First-principles data

Q: What does HSE06 + spin-orbit coupling give for free holes in Mg2Nb2O7 (space group P-1)?
A: The Seebeck coefficient (1e+18 cm⁻³ doping, 600 K) is 770 uV/K, the Seebeck coefficient (1e+19 cm⁻³ doping, 600 K) is 572 uV/K, the Seebeck coefficient (1e+20 cm⁻³ doping, 600 K) is 374 uV/K and the Seebeck coefficient (1e+21 cm⁻³ doping, 600 K) is 185 uV/K.

Q: What does DFT-r2SCAN give for Ba2Ti4O9F2 (space group C2/m)?
A: The root mean square displacement (RMSD) of O along the crystallographic a axis at 298 K is 0.081 Å, the rms vibrational amplitude of O in the b direction at 298 K is 0.081 Å, the rms displacement of O along c at 298 K is 0.083 Å, the root mean square displacement (RMSD) of F along the crystallographic a axis at 298 K is 0.090 Å, the rms vibrational amplitude of F in the b direction at 298 K is 0.093 Å and the rms displacement of F along c at 298 K is 0.088 Å.

Q: What does DFT-r2SCAN give for strontium metatantalate (space group C2/m) (at 300 K)?
A: The median speed of heat-carrying phonons along the highest-κ direction is 2.2 km s⁻¹ and the median lifetime of phonons carrying heat along the best-conducting direction is 11 ps.

Task: estimate the HSE06 + spin-orbit coupling result for electrons as charge carriers in MgTiNi2Sb2 (space group I-42d).
Answer: Seebeck coefficient (1e+18 cm⁻³ doping, 600 K) -392 uV/K, Seebeck coefficient (1e+19 cm⁻³ doping, 600 K) -465 uV/K, Seebeck coefficient (1e+20 cm⁻³ doping, 600 K) -276 uV/K and Seebeck coefficient (1e+21 cm⁻³ doping, 600 K) -113 uV/K

Task: estimate the DFT-r2SCAN result for Tb2S3 (space group Pnma) (at 600 K).
Answer: median speed of heat-carrying phonons along the highest-κ direction 1.7 km s⁻¹ and median lifetime of phonons carrying heat along the best-conducting direction 3.3 ps

Q: What does HSE06 + spin-orbit coupling give for electrons as charge carriers in Hg2GeSiP4 (space group I-4)?
A: The maximum S²σ/τ at 300 K is 5.0 ×10¹⁰ W/(m K² s), the maximum S²σ/τ at 600 K is 23 ×10¹⁰ W/(m K² s) and the maximum S²σ/τ at 900 K is 51 ×10¹⁰ W/(m K² s).

Q: What does r2SCAN+rVV10 give for CsLiBr2 (space group P4/nmm)?
A: The vibrational free energy at 50 K is 20 meV atom⁻¹, the vibrational free energy at 100 K is 12 meV atom⁻¹, the vibrational free energy at 200 K is -19 meV atom⁻¹, the vibrational free energy at 298 K is -61 meV atom⁻¹, the vibrational free energy at 600 K is -234 meV atom⁻¹ and the vibrational free energy at 1000 K is -524 meV atom⁻¹.

Task: estimate the DFT-r2SCAN result for Rb2Si4O9 (space group P63/m) (at 600 K).
Answer: κ_L 3.1 W/m·K, phonon thermal conductivity of the isotopically pure crystal 3.2 W/m·K, lattice thermal conductivity including grain-boundary scattering (100 nm grains) 2.8 W/m·K, lattice thermal diffusivity 1.1 mm²/s, volumetric heat capacity at constant volume 2.86 MJ/(m³ K) and anharmonic phonon linewidth as a percentage of phonon frequency (weighted by heat capacity) 2.9